Simulation summary

With r²SCAN shifted to the HSE06 gap, we obtain for orthorhombic Ce1 Mn1 Na2 S4 [Imma] a calculated absorption edge offset above E_g of 0.11 eV, an optical absorption edge at 10 μm⁻¹ (direct transitions only) of 1.84 eV, an α_direct at λ = 589 nm of 20 per μm and a η_max of an ideal 0.5 μm thick solar cell (direct transitions only) of 29.3 %. Calculations on triclinic Ag1 Cl8 Hg2 Tl1 [P1̄] with r²SCAN+rVV10 shifted to the HSE06 gap yield a calculated absorption edge offset above E_g of 0.62 eV, an optical absorption edge at 10 μm⁻¹ (direct transitions only) of 3.60 eV, an α_direct at λ = 589 nm of 0.12 per μm and a η_max of an ideal 0.5 μm thick solar cell (direct transitions only) of 10.4 %. With r²SCAN shifted to the HSE06 gap, we obtain for O3-type sodium chromium disulfide a calculated absorption edge offset above E_g of 0.50 eV, an optical absorption edge at 10 μm⁻¹ (direct transitions only) of 2.97 eV, an α_direct at λ = 589 nm of 0.00 per μm and a η_max of an ideal 0.5 μm thick solar cell (direct transitions only) of 5.1 %. Calculations on RbBaNpS4 [I4mm] with r²SCAN+rVV10 shifted to the HSE06 gap yield a calculated absorption edge offset above E_g of 0.04 eV, an optical absorption edge at 10 μm⁻¹ (direct transitions only) of 1.72 eV, an α_direct at λ = 589 nm of 16 per μm and a η_max of an ideal 0.5 μm thick solar cell (direct transitions only) of 30.4 %.